Within r2SCAN+rVV10, the reaction Zr* + 4 F* + 4 Si(CH3)3(OCH3)(g) → Zr vacancy + Zr(OCH3)4(g) + 4 SiF(CH3)3(g) at a top Zr atom (originally bonded to 6 F; already out on the surface, 6.4 Å from its lattice site) on ZrO<sub>2</sub>(-111) (monoclinic, fluorinated surface, 18.0 F/nm²) (restructured surface, 1.33 nm² supercell) (remark: this method missed its lab check on which materials etch; the surface has many rebuilt forms, and lower ones may exist; the surface is metastable, as it has a lower form) is found to have an energy of the overall reaction per atom removed of 2.28 eV.